Computed values

[r2SCAN+rVV10] a free-standing (010) film of 2 cation layers cut from polar orthorhombic (Pca21) ZrO2, polar axis c, with 2 × (O replaced by 2 F) on each face per 27 Å² cell (remark: not checked against measurements; the film left that phase as it relaxed, and what it became depends on the search): excess energy per surface area (mean of both faces, relative to the crystal and free HF and H2O at 0 K) = -1.435 J/m², energy relative to the bulk monoclinic (P21/c) phase and free HF and H2O at 0 K = -1166.2 meV per cation, magnitude of the difference between its faces' vacuum levels = 0.00 eV
[HSE06 on r2SCAN+rVV10 geometries] a free-standing (101) film of 5 cation layers cut from polar orthorhombic (Pmn21) HfO2, indexed on a 3.4 × 5.1 × 3.8 Å cell, bare, faces named by its polarization as cut (remark: not checked against measurements; the film left that phase as it relaxed, and what it became depends on the search): excess energy per surface area (mean of both faces, relative to the crystal) = 1.256 J/m², energy relative to the bulk monoclinic (P21/c) phase = 545.2 meV per cation, vacuum level at the polarization's positive face minus that at its negative face = -0.04 eV
[PBEsol on r2SCAN+rVV10 geometries] free-standing (001) slab of polar orthorhombic (Pca21) Hf0.5Zr0.5O2 with 2 cation layers, [001] polar axis, Hf and Zr on alternating atomic planes, pristine surfaces identified by the unrelaxed slab's polarization (remark: not checked against measurements; the film left that phase as it relaxed, and what it became depends on the search): excess energy per surface area (mean of both faces, relative to the crystal) = 1.321 J/m², energy relative to the bulk monoclinic (P21/c) phase = 1146.3 meV per cation, vacuum level at the polarization's positive face minus that at its negative face = 0.00 eV